Ta-Nb-Ru compound TaNb4Ru5 (P2/m, monoclinic), +2.4% strain along the [001] axis, no transverse cell relaxation
functional: DFT (r2SCAN)
density of states within about 0.2 eV of the Fermi energy: 0.624 states/eV per atom
σ_uniaxial (tensile > 0): 8.333 GPa

BaCu2P2 (P4/nmm), +3% biaxial strain in the (001) plane
functional: MS-B86bl
density of states within about 0.2 eV of the Fermi energy: 0.416 states/eV per atom

Ca-Zn-Sn compound CaZnSn (P6_3/mmc, hexagonal)
functional: SG4
density of states within about 0.2 eV of the Fermi energy: 0.232 states/eV per atom

CoCu (P3m1), at 2 GPa
functional: DFT (PBEsol)
density of states within about 0.2 eV of the Fermi energy: 0.639 states/eV per atom
average vF: 4.093 10⁵ m/s
spin polarisation in the vicinity of the Fermi level: -48.65 %
largest local magnetic moment (spin contribution): 1.546 Bohr magnetons